{"formula": "VTa3", "sg": "Cmcm", "xc": "PBEsol", "electron-phonon coupling constant λ": 1.176, "electrons' mean free path at 300 K [nm]": 2.206}
{"formula": "ordered Hf0.5Ti0.5N", "sg": "Pmma", "xc": "r²SCAN", "electron-phonon coupling constant λ": 0.514, "electrons' mean free path at 300 K [nm]": 5.462}
{"formula": "Ti2Nb2CN2", "sg": "Imm2", "xc": "r²SCAN", "electron-phonon coupling constant λ": 0.670, "electrons' mean free path at 300 K [nm]": 3.046}
{"formula": "Zr6InAl", "sg": "Pm-3", "xc": "r²SCAN", "electron-phonon coupling constant λ": 0.715, "electrons' mean free path at 300 K [nm]": 2.638}
{"formula": "3C-metallic silver", "case": "+1.5% biaxial strain in the (110) plane", "xc": "r²SCAN", "electron-phonon coupling constant λ": 0.153, "electrons' mean free path at 300 K [nm]": 45.88, "expt.": "unstrained Ag (Fm-3m): electron–phonon coupling constant 0.11 (tunnelling)"}
{"formula": "Nb2ZrSi6", "sg": "C222", "xc": "r²SCAN", "electron-phonon coupling constant λ": 0.252, "electrons' mean free path at 300 K [nm]": 15.64}
{"formula": "PdRuV6", "sg": "Pm-3", "xc": "r²SCAN", "electron-phonon coupling constant λ": 0.284, "electrons' mean free path at 300 K [nm]": 5.875}
{"formula": "TiP-type zirconium monoarsenide", "case": "+3.6% shear strain between [11-20] and [0001]", "xc": "PBEsol", "electron-phonon coupling constant λ": 0.214, "electrons' mean free path at 300 K [nm]": 9.289}
{"formula": "W4VTa3", "sg": "Cmmm", "xc": "r²SCAN", "electron-phonon coupling constant λ": 0.485, "electrons' mean free path at 300 K [nm]": 9.258}
{"formula": "MgYInCu", "sg": "F-43m", "case": "on the lattice of MgYAgCu", "xc": "PBEsol", "electron-phonon coupling constant λ": 0.348, "electrons' mean free path at 300 K [nm]": 9.395}
{"formula": "TaMo5", "sg": "C2/m", "xc": "r²SCAN", "electron-phonon coupling constant λ": 0.295, "electrons' mean free path at 300 K [nm]": 16.17}
{"formula": "RuIr", "sg": "Pmma", "xc": "PBEsol", "electron-phonon coupling constant λ": 0.426, "electrons' mean free path at 300 K [nm]": 7.194}